Computed values

| Crystal | Symmetry | Case | Theory | Remark | Result |
|---|---|---|---|---|---|
| zincite (zinc(II) oxide) | - | sulfur–nitrogen defect pair (S_O–N_O), charge -1, C1 symmetry, local vibrational mode: the 2nd highest of 4 | r²SCAN | - | share of the mode's kinetic energy (on the defect's N) 0.82; share of the mode's kinetic energy (on a Zn 1.90 Å from the defect's N) 0.05; angle of the motion from the c axis (for the defect's N) 76 degrees |
| interstitial O near the interface of amorphous HfO2 on amorphous In2O3 | - | 6.9 Å into the amorphous In2O3 from interface 1, bonded to 2 O at charge +2, bonded to 4 In at charge -2 | HSE06 | one site in one model; its depth differs with its charge | net spin moment (charge state +1) 1 μB; length of the O atom's shortest bond, to O (charge state +1) 1.298 Å; intrinsic atomic orbital (IAO) charge of the O atom (charge state +1) -0.12 e; largest Hirshfeld spin of one atom, on O (charge state +1) 0.60 μB |
| gas-phase reaction MoH2Cp2 + Si(NH2)(OSiH3)3 → MoH(NHSi(OSiH3)3)Cp2 + H2 | - | second reactant: a molecular model of an amino group on oxide; surface modeled: silicon oxynitride | r2SCAN-D4//ωB97X-D3(BJ) | not checked against measurements | activation enthalpy at 298 K (from separated reactants, singlet path) 208.8 kJ/mol |
| zinc blende gallium(III) phosphide | F-43m | tellurium–silicon defect pair (Te_P–Si_Ga), charge +1, spin 1/2, about C3v symmetry, nucleus: Ga with 4 P at 2.35 to 2.39 Å, 3.93 Å from the atom with the most spin, mean of 6 alike | HSE06 | this charge is never the stable one; the isotropic part lacks core polarization | principal ⁶⁹Ga hyperfine value (smallest in size) 47.4 MHz; principal ⁶⁹Ga hyperfine value (middle in size) 47.5 MHz; principal ⁶⁹Ga hyperfine value (largest in size) 59.6 MHz |